Computed values

At the PBEsol level, LuAlO<sub>3</sub> (lutetium orthoaluminate) [P6<sub>3</sub>/mmc] (-1% biaxial strain in the (10-10) plane) shows an atomic volume of 11.2 Å^3/atom.
According to r2SCAN, titanium tin sulfide (TiSn<sub>3</sub>S<sub>8</sub>) [Cmmm] (at 1.5 GPa) has a unit-cell edge length a of 9.248 angstrom, a lattice constant b of 12.78 angstrom, a c-axis length of 4.367 angstrom, a density ρ of 4.248 g/cm3, an average nearest-neighbor distance ⟨d<sub>NN</sub>⟩ of 2.491 angstrom and a mean Ti-site bond distance (CN = 8) of 2.465 angstrom.